At the PBEsol level, Mn$_{3}$Cd$_{5}$Se$_{4}$Te$_{4}$ (space group R3m, No. 160) (remark: not the ground state) shows a formation energy per atom of -0.3 eV atom⁻¹.